First-principles data

Task: estimate the optB88-vdW//rev-vdW-DF2 result for CNH₂(ads) → CNH(ads) + H(ads) on the Ru(0001) surface (remark: not checked against measurements).
Answer: surface reaction energy ΔE, each adsorbate in its own cell 0.20 eV

Task: estimate the optB88-vdW//r²SCAN+rVV10 result for the reaction MoO2Cl2 → MoO2Cl2* (between the inhibitors) at a full inhibitor layer of hexafluoroacetylacetone (enol) (bound by Hhfac → C5HO2F6* + ½ H2; 2.6 per nm²) on bare Mo(110) (1.54 nm² cell) (remark: not checked against measurements; the inhibitors move aside, over an unknown barrier).
Answer: ΔEr for forming the adsorbed products from the non-interacting reactants -1.81 eV

Task: estimate the optB88-vdW//r²SCAN+rVV10 result for the reaction [C4H10O3P]* + Ru(tmm)(CO)3 → [C4H10O3P]Ru(tmm)(CO)2* + CO (Ru(tmm)(CO)3 = tricarbonyl(trimethylenemethane)ruthenium) at a full inhibitor layer of butylphosphonic acid (bound by BuPO3H2 + OH* → PC4H10O3* + H2O; 3.4 per nm²), less one molecule per cell, on OH-terminated amorphous SiO₂ (4.1 OH nm⁻²) (1.45 nm² supercell) (remark: not checked against measurements; one patch of a glass that a learned potential made; the slab has a lower form).
Answer: ΔEr for forming the adsorbed products from the non-interacting reactants 0.25 eV and E(separated products) − E(separated reactants) 0.55 eV